DFT results

compound, symmetry, system, method, result
WRu2Ga, Fm-3m, -, HSE06 hybrid DFT, calculated Eg 0.0 eV
chalcopyrite zinc tin diarsenide, "I-42d, No. 122", "+1% biaxial strain in the (001) plane, other dimensions held", PET-MAD-S 1.6 (machine-learned potential), lowest zone-center optical phonon frequency (negative if imaginary) 73.08 cm-1